Simulation summary

the second transition state in the aqueous cleavage of the Ga-O bond of Ga(OH)F(H2O)-OGa(OH)2(H2O) (a cluster model of Ga2O3) by H2O2 (keeping its O-O bond) (3 further explicit waters, etchant at 1 mol/L, a path on which the metal first binds the new group; at this point: 2 H transfers) was studied in B3LYP-D4/C-PCM, where its Ga-O bond distance (bond to the leaving group) equals 1.940 Å and its imaginary frequency magnitude equals 657 cm⁻¹.